[AM05] MoSeTe, two-dimensional crystal, isotropic in-plane strain of -0.75%: strain-induced change in total energy = 1.605 meV per atom, average in-plane stress (tensile positive) = -1.016 N/m
[rigid-ion Morse (force field)] cubic perovskite BTO, biaxial ε∥ = +1.6%, (001) plane: strain-induced change in total energy = 4.055 meV per atom, mean biaxial stress (tension positive) = 3.097 GPa
[MEAM (force field)] B2 CuPd [Pm-3m, no. 221], under biaxial strain of +2% in the (001) plane, other dimensions fixed: strain-induced change in total energy = 10.15 meV per atom, mean biaxial stress (tension positive) = 6.067 GPa
[LDA] Mo2SeS3, two-dimensional crystal, isotropic in-plane strain of +1.6%: strain-induced change in total energy = 7.030 meV per atom, average in-plane stress (tensile positive) = 2.590 N/m
[PET-OMat-S (machine-learned potential)] TiSn2S6, sheet, +1.5% biaxial strain in its plane: strain-induced change in total energy = 4.233 meV per atom, average in-plane stress (tensile positive) = 1.155 N/m
[r²SCAN] YSc2N3 [C2/m], +1% biaxial strain in the (001) plane: strain-induced change in total energy = 3.425 meV per atom, mean biaxial stress (tension positive) = 4.325 GPa
[PBE] SnSi3CGe3 [Cm], +2.4% uniaxial strain along [001]: strain-induced change in total energy = 5.186 meV per atom, uniaxial stress (+ tensile, − compressive) = 3.343 GPa
[r²SCAN] Ba2YNbO6 [Fm-3m], +0.5% biaxial strain in the (111) plane: strain-induced change in total energy = 0.620 meV per atom, mean biaxial stress (tension positive) = 1.294 GPa
[PBEsol] orthorhombic SrCaTi2O6 [Cmcm, no. 63], under biaxial strain of -2.25% in the (010) plane, other dimensions fixed (remark: doubtful): strain-induced change in total energy = 16.17 meV per atom
[LDA] sodium sulphate-V, +3% uniaxial strain parallel to [100]: strain-induced change in total energy = 2.375 meV per atom, uniaxial stress (+ tensile, − compressive) = 2.225 GPa
[PBE] Li2Al2SiGe3O12 [P1], +0.8% uniaxial strain along [100]: strain-induced change in total energy = 0.337 meV per atom, uniaxial stress (+ tensile, − compressive) = 1.294 GPa
[PBE] rutile-type zirconium dioxide [P4_2/mnm, no. 136], biaxial ε∥ = +2.4%, (001) plane: strain-induced change in total energy = 14.31 meV per atom, mean biaxial stress (tension positive) = 7.024 GPa
[AM05] orthorhombic Cu2CdSnTe2S2 [Fmm2, no. 42], biaxial ε∥ = +2%, (001) plane: strain-induced change in total energy = 3.434 meV per atom, mean biaxial stress (tension positive) = 1.187 GPa
[CHGNet 0.3.0 (machine-learned potential)] W6MoN7 [P-6m2], +2% biaxial strain in the (11-20) plane: strain-induced change in total energy = 9.914 meV per atom, mean biaxial stress (tension positive) = 7.048 GPa
[PW91] rhombohedral Pb2SSe [R-3m, no. 166], under biaxial strain of +1.5% in the (0001) plane, other dimensions fixed: strain-induced change in total energy = 4.200 meV per atom, mean biaxial stress (tension positive) = 1.596 GPa
[MACE-MPA-0+D3(BJ) (machine-learned potential)] tetragonal Y2Sc4InN7 [I4mm, no. 107], under +2.25% shear between [100] and [001]: strain-induced change in total energy = 2.746 meV per atom, σ_shear = 3.127 GPa
[LDA] orthorhombic In5P2As2Sb [Imm2, no. 44], biaxial ε∥ = +3%, (001) plane: strain-induced change in total energy = 11.57 meV per atom, mean biaxial stress (tension positive) = 2.156 GPa
[SevenNet-0+D3(BJ) (machine-learned potential)] rhombohedral Bi2Sb2S3Te3 [R3m, no. 160], biaxial ε∥ = +2%, (001) plane: strain-induced change in total energy = 4.142 meV per atom, mean biaxial stress (tension positive) = 1.157 GPa
[optB88-vdW] monoclinic Ta2Nb2AsP3 [Cm, no. 8], biaxial ε∥ = +1.2%, (010) plane: strain-induced change in total energy = 4.515 meV per atom, mean biaxial stress (tension positive) = 3.586 GPa
[PBEsol] cubic Sn4Ge3C [P-43m, no. 215], +2.4% uniaxial strain parallel to [111]: strain-induced change in total energy = 4.190 meV per atom, uniaxial stress (+ tensile, − compressive) = 2.353 GPa
[r²SCAN] Cd3Zn2O5 [R-3m], -1% uniaxial strain along [0001]: strain-induced change in total energy = 0.659 meV per atom, uniaxial stress (+ tensile, − compressive) = -1.799 GPa
[MACE-MPA-0 (machine-learned potential)] tetragonal Co2HfSi2 [I4/mmm, no. 139], biaxial ε∥ = -1.5%, (001) plane: strain-induced change in total energy = 4.999 meV per atom, mean biaxial stress (tension positive) = -4.059 GPa
[PET-MAD-S 1.6+D3(BJ) (machine-learned potential)] cubic ZrPtSi [F-43m, no. 216], biaxial ε∥ = -0.5%, (001) plane: strain-induced change in total energy = 0.631 meV per atom, mean biaxial stress (tension positive) = -1.143 GPa
[MACE-MPA-0 (machine-learned potential)] Ge3Si3N8 [Pm], +0.5% uniaxial strain along [001]: strain-induced change in total energy = 0.222 meV per atom, uniaxial stress (+ tensile, − compressive) = 1.228 GPa